Calculated properties

ordered Hf<sub>0.5</sub>Zr<sub>0.5</sub>Mo<sub>2</sub>O<sub>8</sub> [C2, no. 5]; MACE-MPA-0 (machine-learned potential); transverse speed of sound in a polycrystal 2.696 km/s; elastic Debye temperature 376.1 K
Mn2FePtNi4 [Cmmm]; MACE-MPA-0 (machine-learned potential) (remark: doubtful: it relaxed to a cell whose proportions differ from the given one's by over 8%); transverse speed of sound in a polycrystal 2.781 km/s; elastic Debye temperature 400.0 K
Ge<sub>4</sub>Hf<sub>3</sub>NbPt<sub>4</sub> [Pm, no. 6]; MACE-MPA-0 (machine-learned potential); transverse speed of sound in a polycrystal 2.273 km/s; elastic Debye temperature 296.7 K
ordered Mg<sub>2</sub>Hf<sub>0.5</sub>Zr<sub>0.5</sub>FeRh<sub>4</sub> [I4/mmm, no. 139]; SevenNet-l3i5 (machine-learned potential); transverse speed of sound in a polycrystal 2.246 km/s; elastic Debye temperature 302.2 K